Ru(acac)2(CO)2(ads) → Ru(acac)2(CO)(ads) + CO(ads) on O-precovered Ru(0001) (5.0 O/nm²), 1.59 nm² cell, acac: acetylacetonate; RPBE//rev-vdW-DF2 (remark: any barrier to entering the layer is left out); energy of the transition state relative to the gas-phase reactant: 1.29 eV
elementary step CH3CH2OH(ad) → CH3CH2O(ad) + H(ad) on acac-modified Ir(111) (ligand density 3.1 nm⁻²), 1.61 nm² cell, acac: acetylacetonate; r2SCAN+rVV10//rev-vdW-DF2 (remark: the same calculation in rev-vdW-DF2 missed its lab check on clean surfaces' barriers; the layer has a lower arrangement that the search missed; the layer rearranges into a lower form than its reference; the search may have missed a lower arrangement of the layer; any barrier to entering the layer is left out); energy of the transition state relative to the gas-phase reactant: 0.08 eV
CH3OH(ads) → CH3O(ads) + H(ads) on Mo(321) at a F precoverage of 10.8 nm⁻², cell cross-section 1.11 nm^2; rev-vdW-DF2 (remark: this method missed its lab check on clean surfaces' barriers; any barrier to entering the layer is left out); energy of the transition state relative to the gas-phase reactant: -0.07 eV
the reaction AlH(CH3)2* → Al(CH3)2* + H* on Al-terminated RuAl(100) precovered with 11.2 CO per nm², 1.07 nm² cell; r2SCAN+rVV10//rev-vdW-DF2 (remark: the same calculation in rev-vdW-DF2 missed its lab check on clean surfaces' barriers; the surface itself rearranges; the layer rearranges into a higher form than its reference, and a lower one may exist); energy of the transition state relative to the gas-phase reactant: 0.67 eV
Al(CH3)2Cl* → Al(CH3)2* + Cl* on Br-precovered, Al-terminated Al3Ta(110) (7.2 Br/nm²), cell cross-section 1.4 nm^2; rev-vdW-DF2 (remark: this method missed its lab check on clean surfaces' barriers; the layer has a lower arrangement that the search missed; the surface itself rearranges; counts from the reactant's rearranged layer; may include a further rebuilding of the surface; any barrier to entering the layer is left out); energy of the transition state relative to the gas-phase reactant: 0.05 eV
reaction Rh(cod)(Cp)* → Rh(cyclo[CCHCHCHCH])(cod)* + H* on Rh(211) precovered with 7.9 O per nm², 1.78 nm² cell, cod: 1,5-cyclooctadiene; r2SCAN+rVV10//rev-vdW-DF2 (remark: the same calculation in rev-vdW-DF2 missed its lab check on clean surfaces' barriers; the surface itself rearranges; the layer rearranges into a higher form than its reference, and a lower one may exist; the slab's lower magnetic state isn't used); energy of the transition state relative to the gas-phase reactant: -0.63 eV; energy of the transition state less that on the clean surface, both relative to the gas: 2.75 eV
SiH3CH3* → SiH2CH3* + H* step on CoSi2(111) with Si termination and 4.0 Cp per nm² preadsorbed, cell cross-section 1.49 nm^2; RPBE//rev-vdW-DF2 (remark: the layer has a lower arrangement that the search missed; the barrier may be too high, as the path starts above the reactants' lowest state; the saddle is mainly another motion than the bond's breaking); energy of the transition state relative to the gas-phase reactant: 2.09 eV
reaction Pt(CH2CHCH2)2* → Pt(CH2CHCH2)(CH2CHCH)* + H* on Si-terminated PtSi(011) (axes b < a < c) precovered with 3.8 CH3 per nm², cell cross-section 1.58 nm^2; RPBE//rev-vdW-DF2 (remark: the barrier may be too high, as the path starts above the reactants' lowest state; the layer rearranges into a higher form than its reference, and a lower one may exist; the barrier may be too low, as DFT didn't follow the whole path); energy of the transition state relative to the gas-phase reactant: 1.12 eV; energy of the transition state less that on the clean surface, both relative to the gas: 2.58 eV
reaction Ti(N(CH3)2)4* → Ti(N(CH3)2)3* + N(CH3)2* on Si-terminated C54-TiSi2(111) precovered with 7.7 CH3 per nm², cell cross-section 1.82 nm^2; optB88-vdW//rev-vdW-DF2 (remark: the same calculation in rev-vdW-DF2 missed its lab check on clean surfaces' barriers; the barrier may be too high, as the path starts above the reactants' lowest state; the surface itself rearranges; the layer rearranges into a higher form than its reference, and a lower one may exist); energy of the transition state relative to the gas-phase reactant: 1.45 eV